DFT results

| formula | system | functional | remark | initial-state ΔBE(O 1s) vs. the O mean in the defect-free film [eV] | O 1s binding energy shift in the initial-state approximation, relative to the same atom without the defect [eV] |
|---|---|---|---|---|---|
| amorphous InGaZnO4 | O atom (bonded to 1 In, 2 Ga and 1 Zn; 2.72 Å from the defect) at an O vacancy holding one H (charge +1; as H on metal; the missing O was bonded to 2 Ga and 1 Zn; nearest metals Zn at 2.2 Å, Ga at 2.2 Å, Ga at 2.4 Å, Zn at 2.8 Å and Ga at 3.2 Å) | DFT-r2SCAN | not checked against measurements; a learned potential made the glass; without the cell's charged background, about 0.2 eV higher per unit of positive charge; with the core hole its sign may differ | 0.32 | -0.01 |
| amorphous Ga-Zn-O with Ga:Zn = 1:1 | O atom (bonded to 1 Ga and 2 Zn; 3.90 Å from the defect) at interstitial H (charge -1; as a hydroxyl; nearest metals Ga at 2.4 Å, Zn at 2.4 Å, Zn at 2.7 Å, Zn at 3.1 Å and Zn at 3.2 Å) | DFT-r2SCAN | not checked against measurements; a learned potential made the glass; metals trap two of the electrons, and in HSE06 such forms are almost never as stable as charge +1; includes a lasting rearrangement of the glass; without the cell's charged background, about 0.2 eV higher per unit of positive charge; with the core hole its sign may differ | 0.03 | 0.04 |
| amorphous In-Ga-Zn-O (In:Ga:Zn = 4:1:1) | O atom (neighbours In at 2.03 Å (which has 4 O), In at 2.14 Å (4 O), In at 2.17 Å (6 O); 2.0 Å from the defect) at an O vacancy (charge +2; the missing O was bonded to 4 In; nearest metals In at 2.2 Å, In at 2.2 Å, In at 2.7 Å, In at 3.4 Å and In at 3.7 Å) | DFT-r2SCAN | not checked against measurements; a learned potential made the glass; includes a lasting rearrangement of the glass; without the cell's charged background, about 0.2 eV higher per unit of positive charge; with the core hole its sign may differ | 0.32 | 0.77 |
| amorphous In-Ga-Zn-O (In:Ga:Zn = 10:1:1) | O atom (bonded to 3 In and 1 Ga; 2.77 Å from the defect) at an O vacancy (charge 0; the missing O was bonded to 4 In; nearest metals In at 1.7 Å, In at 2.3 Å, In at 2.6 Å, In at 2.7 Å and Ga at 3.4 Å) | DFT-r2SCAN | not checked against measurements; a learned potential made the glass; it may ionize in a larger cell; with the core hole its sign may differ | -0.13 | 0.26 |